First-principles data

## rhombohedral GdY in No. 166, in the unit cell of LaY
DFT (PBE) results
calculated band gap Eg: 0.00 eV

## orthorhombic ordered Zr0.75Hf0.25O2 in No. 25
DFT (PBEsol) results
calculated band gap Eg: 4.09 eV

## tetragonal CuZnO2 in No. 115
HSE06 hybrid DFT results
calculated band gap Eg: 0.00 eV

## MoSSe, atomically thin sheet, under an in-plane biaxial strain of +6%
DFT (PBEsol) results
calculated band gap Eg: 0.62 eV

## monoclinic ordered Ge0.5Si0.5O2 in No. 5
HSE06@PBE results
calculated band gap Eg: 6.08 eV

## rhombohedral ordered Cs0.5Na0.5H in No. 166
HSE06@PBE results
calculated band gap Eg: 3.14 eV

## tetragonal TlSbO2 in No. 99
GW (G0W0 from PBE) results
remark: doubtful: the step to a band edge, which was taken from another method's bands, may not hold here
calculated band gap Eg: 1.80 eV

## hexagonal BaZnCO3F2 in No. 176, (10-10) biaxial strain, ε∥ = +3%, ε⊥ = 0
DFT (PBEsol) results
calculated band gap Eg: 4.67 eV